Calculated properties

rev-vdW-DF2 predicts that WTe$_3$Se$_8$ in R$\bar{3}$m, no. 166 (remark: doubtful: the average over energy may be far from the value at the Fermi level itself, and can even change the other way) has a mean density of states in a window of roughly ±0.4 eV centred on E$_F$ of 0.388 states/eV per atom. r2SCAN+rVV10 predicts that Cr4AgZnS8 in F-43m has a mean density of states in a window of roughly ±0.4 eV centred on E$_F$ of 0.321 states/eV per atom, a spin polarization around the Fermi energy of 71.18 % and a max. atomic spin moment m$_s$ of 2.839 Bohr magnetons. DFT (PBEsol) gives Ta$_2$InSe$_2$S$_2$ in Cc, no. 9 (Cc chemical order, 71% hetero-pairs) a mean density of states in a window of roughly ±0.4 eV centred on E$_F$ of 0.422 states/eV per atom and a ΔE relative to the Imm2 configuration of 6.087 meV atom⁻¹. r2SCAN+D3(BJ) predicts that ZrTaSn$_2$Te$_8$ in P2/m, no. 10 has a mean density of states in a window of roughly ±0.4 eV centred on E$_F$ of 0.403 states/eV per atom.